{"formula": "Y4ZnGa3", "sg": "Imm2", "case": "(100) surface, 7.9 Å film", "xc": "HSE06", "work function [eV]": 3.13}
{"formula": "AcBrFI", "sg": "R3m, rhombohedral", "case": "two-dimensional structure, 1 monolayer", "xc": "optB86b-vdW", "remark": "doubtful", "electron affinity [eV]": 3.13}